Simulation summary

Crystal	Functional	Result
orthorhombic LiB₃O₅(100)/α-GaF₃(011̄2) heterostructure	r2SCAN+rVV10 with HSE06 band edges	valence offset (film less substrate) 1.40 eV; conduction offset (film less substrate) 2.05 eV
F-43m CdSe(110) on F-43m AlSb(110)	r2SCAN+rVV10 with HSE06 band edges	valence offset (film less substrate) -1.11 eV